At the DD-PBE0 level, ScGa$_4$YN$_6$ in P3m1 (constrained to the YGa$_4$AlN$_6$ lattice) shows a calculated E$_g$^dir of 3.483 eV.
At the GFN1-xTB (tight binding) level, Si$_3$Ge$_7$ in R3m shows a calculated E$_g$^dir of 0.231 eV.
According to HSE06, CdCu$_2$SiSSe$_3$ in Cm ([100] axis strained uniaxially by +1.6%) has a calculated E$_g$^dir of 1.634 eV, a total energy per atom referenced to zero strain of 1.285 meV per atom and a uniaxial stress σ (positive in tension) of 1.179 GPa.
According to evGW@r2SCAN, AlGa$_3$In$_4$P$_8$ in P-4m2 has a calculated E$_g$^dir of 2.122 eV.
At the HISS level, CsH$_2$I in Pmmn (+2.4% (001) biaxial strain) shows a calculated E$_g$^dir of 5.879 eV.
According to HSE06, AlGaPSb in P-4m2 has a calculated E$_g$^dir of 1.048 eV.
According to B3PW91, Ca$_2$SrBaO$_2$Te$_2$ in P3m1 (+2.4% (0001) biaxial strain) has a calculated E$_g$^dir of 3.447 eV.
According to HSE06, BSe (boron monoselenide) in R3m (constrained to the BS lattice) has a calculated E$_g$^dir of 4.659 eV.
According to HSEsol, Cu$_2$AuSbS$_4$ in I-42m ([001] axis strained uniaxially by -1%) (remark: doubtful) has a calculated E$_g$^dir of 0.466 eV.
According to r2SCAN0, GaInCu$_2$S$_4$ in I-4 (constrained to the Cu$_2$InGaSe$_4$ lattice) has a calculated E$_g$^dir of 3.559 eV.
According to r2SCAN, PbSrCl$_4$ in P4/mmm has a calculated E$_g$^dir of 4.294 eV.
According to HISS, In$_3$BAs$_4$ in Pmm2 has a calculated E$_g$^dir of 0.812 eV.
According to r2SCANh, Al$_2$SbBi in I-42d has a calculated E$_g$^dir of 1.396 eV.
At the GW (G₀W₀@HSE06) level, B$_2$AsSb in R3m (constrained to the B$_2$PSb lattice) shows a calculated E$_g$^dir of 2.378 eV.
According to r2SCAN, SnO$_2$ (tin dioxide) in P2$_1$ has a calculated E$_g$^dir of 2.795 eV. When SnO2 (P42/mnm) is measured, the band gap is 3.5 eV (approximate).
At the vdW-DF2 level, Ba$_2$NF in R-3m (+1.6% (0001) biaxial strain) shows a calculated E$_g$^dir of 0.996 eV.